Simulation summary

W3MoO12 [Pmm2], +0.8% biaxial strain parallel to (001) by DFT (PBEsol) → E(ε) − E(0) 2.460 meV atom⁻¹, average in-plane stress (tensile positive) 3.538 GPa
InGa4Sb5 [R3m], (0001) biaxial strain, ε∥ = +2%, ε⊥ = 0 by PET-OMat-S (machine-learned potential) → E(ε) − E(0) 7.345 meV atom⁻¹, average in-plane stress (tensile positive) 1.827 GPa